Si–O bond cleavage in SiF₃-OSi(OH)₃ (a cluster model of SiO₂) by F⁻ in aqueous solution, 3 further explicit waters, etchant at 1 mol/L, an alternative to the lowest path found, associative path
functional: LC-ωPBE-D3(BJ)/SMD//B3LYP-D4
remark: this method missed its lab check; rough, as a constrained structure stands in for a saddle
Gibbs free energy barrier at 25 °C (largest rise from the reactants or any preceding minimum): 50.0 kJ/mol